DFT results

According to DFT-r2SCAN, a (110)-oriented surface of α-cerium metal [Fm-3m, #225] has a surface formation energy of 1.18 J m-2.
At the DFT-r2SCAN level, a (100)-oriented surface of orthorhombic Ca3Zr2O7 [Cmc21, #36] shows a surface formation energy of 0.97 J m-2.
According to DFT-r2SCAN, a (001)-oriented surface of monoclinic InAsTe3 [Cm, #8] has a surface formation energy of 0.08 J m-2.
According to DFT-r2SCAN, the (103) surface of ZrTiIr [Imma] has a surface formation energy of 2.41 J m-2.
According to DFT-r2SCAN, a (0001)-oriented surface of rhombohedral LaGaTe2 [R-3m, #166] (remark: may be polar) has a surface formation energy of 0.54 J m-2.
According to DFT-r2SCAN, a (114)-oriented surface of tetragonal MnPd7As2 [I4/mmm, #139] has a surface formation energy of 1.26 J m-2.
According to DFT-r2SCAN, a (11-20)-oriented surface of rhombohedral double perovskite Ba2BiSbO6 (remark: may be polar) has a surface formation energy of 1.34 J m-2.
According to DFT-r2SCAN, the (10-11) surface of Sr3MnN3 [P63/m] has a surface formation energy of 0.81 J m-2.